Computed values

compound  space group  system  functional  remark  stretching force constant between copper and each of its 4 nearest nitrogen atoms [eV/Å²]
BN  F-43m  Cu dopant on a B site, q = -1, 1 unpaired spin  DFT-r2SCAN  rough, as its electronic state depends on the k-points; the force constants are rough  16.6